| formula | case | method | remark | Fermi-referenced Ru 3d5/2 XPS binding energy calibrated to a single measured peak [eV] | ruthenium 3d5/2 core-electron binding energy shift (ΔCEBE) from the same level in the substrate [eV] | initial-state contribution to the Ru 3d5/2 core-level shift relative to the substrate peak [eV] | final-state relaxation term in BE(Ru 3d5/2) − BE(substrate Ru 3d5/2) [eV] |
|---|---|---|---|---|---|---|---|
| O-precovered Ru(0001) (0.25 ML, hcp sites, 2×2) | surface Ru atom (bonded to H, O and 9 Ru; 1.1 Å below the adsorbate-free surface's top heavy atom; one of 2 alike) beside reacted SiH2Cl2 (split into ClHSi (on O and Ru), H (on Ru) and Cl (on Ru)), at a coverage of 0.99/nm² | r2SCAN ΔSCF on r2SCAN+rVV10 geometries | its lab check passed, but had no case like this; other products may be lower | 280.01 | 0.01 | 0.10 | -0.09 |